Calculated properties

O-decorated Σ3(110) twist GB in bcc-Mo, solute coverage 1.19 atoms/nm² | RPBE (remark: the same calculation in r2SCAN missed its lab check) | E_seg at the most stable site (reference: most stable site in bulk Mo, negative = bound): -1.27 eV